Simulation summary

HSE06 gives N on O's site next to Sr on La's site in hexagonal La2O3 (P-3m1) (remark: the host may rearrange around N_O–Sr_La(+1); the host may rearrange around N_O(+2)) an E_bind (energy cost of separating the pair) for N_O (q = +2) + Sr_La (q = -1) → (N_O–Sr_La) (q = +1) of 0.46 eV. r2SCAN+rVV10 gives the (001) surface of ZnSnBi2 (I-42d) (ending in half a plane of Bi over ZnSn) a surface energy of 0.6 J/m². r2SCAN+rVV10 gives the (001) surface plane of monoclinic SbTeSe3 (P21/m, No. 11) (Se-terminated, with Se and Sb beneath) a workfunction of 5.5 eV. HSE06 gives the (1110) surface plane of tetragonal Mg2HgZn2Se5 (I-4m2, No. 119) (Mg2HgZn2Se5-terminated, with Mg2HgZn2Se5 beneath, from the bulk band edges) an electron affinity of 4.2 eV. r²SCAN predicts that the (001) surface plane of monoclinic Cu3AsSeS3 (Cm, No. 8) (terminated by half a plane of Cu, with 2 S beneath) has a workfunction of 4.9 eV. r²SCAN predicts that the (110) surface plane of orthorhombic Sc7Ga3N2 (Cmmm, No. 65) (Ga-terminated, with Sc beneath) has a workfunction of 3.5 eV. HSE06 gives a pair made of Cl on the O site and N on the O site in monoclinic ZrO2 (P21/c, No. 14) an ε(1−/0) − Ev of 4.95 eV and an Ec − ε(1−/0) of 0.26 eV. r²SCAN predicts that the (011) surface plane of orthorhombic Fe5Co6Al (Immm, No. 71) (Co-terminated, with Fe, Co, Fe and Co beneath) has a workfunction of 3.9 eV. HSE06 predicts that a pair made of Mg on the Al site and an interstitial Cu atom in alpha-Al2O3 (R-3c, No. 167) (remark: Mg_Al–Cu_i can rearrange into a lower defect) has a M_tot (q = +1) of 1 μB and a M_tot (q = 0) of 0 μB. HSE06 gives Bi vacancy in BiSb7Te12 (C2/m) an ε(1−/0) − Ev of 0.00 eV, an Ec − ε(1−/0) of 0.48 eV, an ε(2−/1−) − Ev of 0.00 eV, an Ec − ε(2−/1−) of 0.48 eV, an ε(3−/2−) − Ev of 0.00 eV and an Ec − ε(3−/2−) of 0.48 eV. r2SCAN+U predicts that the (100) surface plane of beta-FeSO4 (terminated by half a plane of Fe, with 3 O beneath) has an outward relaxation of surface Fe atoms relative to the slab center of -1.00 Å. r²SCAN predicts that a dilute Y impurity in orthorhombic Ru5Si3 (Pbam, No. 55) (remark: it replaces Si; with a chemical potential of -1.32 eV for the replaced atom) has a solution energy relative to the elemental solute of 0.45 eV. r²SCAN gives a pair made of F on the O site and a Ge vacancy in α-quartz GeO2 (P3121, No. 152) (remark: F_O–v_Ge(-3) may not be converged; F_O–v_Ge can rearrange into a lower defect) an ε(3−/1−) − Ev of 3.16 eV. r²SCAN predicts that the (100) surface plane of cubic HfV2O7 (Pa-3, No. 205) (O-terminated, with V beneath, from the bulk band edges) has an ionisation energy of 9.3 eV. r2SCAN+rVV10 predicts that the (112) surface plane of tetragonal Tl5Se2I (I4/mcm, No. 140) (terminated by half a plane of Tl, with Tl beneath, from the bulk band edges) has an electron affinity of 3.1 eV. HSE06 gives Ag on Cd's site in CdPdF6 (R-3) an ε(0/1+) − Ev of 0.70 eV, an Ec − ε(0/1+) of 3.38 eV, an ε(1−/0) − Ev of 2.85 eV and an Ec − ε(1−/0) of 1.24 eV.